HSE06 at r2SCAN's lattice gives the nitrogen–zirconium complex (Nᵢ–Zr_Al) in wurtzite AlN (Cs-symmetric defect, net charge 0) a bond length N-N (at the defect) of 1.463 Å.